Calculated properties

rhombohedral barium metatitanate by LDA => theoretical Eg 2.1 eV [experimental value: BaTiO3 (perovskite): band gap 3.4 eV (thermal gap (electron-hole ionisation enthalpy), extrapolated to 0 K)]
Ga₅N₄As [I-4m2] by PBE => D_calc 5.796 g cm⁻³, mean NN distance 2.044 angstrom, unit-cell edge length a 3.376 angstrom, c lattice constant 24.11 angstrom, avg. NN distance at the N site (4 neighbors) 2.006 angstrom
K₃CuCr₂O₈ [P-3m1], lattice parameters set to K₃NaCr₂O₈ values by PBE+U => theoretical Eg 2.0 eV
BeCo3O4 [P3m1], on the lattice of BeMg3O4 by PBEsol => net spin moment 1.1 μB/atom